First-principles data

1. InPd6W (P4/mmm), neutral missing W atom, calculated in a cell of 32 atoms: LDA density of states within about 0.4 eV of the Fermi level 0.451 states/eV per atom
2. Zn2ZrSc (P4/mmm), (110)-oriented surface, 6.9 Å thin film: BLYP work function 2.60 eV
3. Sr2Zn3Al (P-6m2): r2SCAN lattice constant a 4.542 Å, lattice constant c 8.573 Å, density 4.319 g/cm³, mean distance to the nearest neighbour 2.870 Å, mean distance from Zn to its 3 nearest neighbours 2.622 Å
4. CoFe2 (P-3m1), (10-10)-oriented surface, 10.3 Å thin film: HSE06 density of states within about 0.2 eV of the Fermi level 0.256 states/eV per atom, spin polarisation near the Fermi level -10.64 %, largest spin moment on one atom 3.313 μB
5. V3Ti (Cmcm), (001)-oriented surface, 4.2 Å thin film: MEAM (force field) surface energy 2.61 J/m²
6. HfTaS3Se (Pm): HSEsol calculated band gap 0.00 eV
7. InNb3 (Pm-3n), substitutional Ga impurity at the In site, on 1 of 8 sublattice sites: MACE-MPA-0 (machine-learned potential) substitution energy -0.82 eV
8. orthorhombic CuGeO3: PBEsol+DMFT (remark: not the ground state) largest lasting moment of a d shell in the paramagnet 0.863 μB, largest instantaneous moment of a d shell 0.941 μB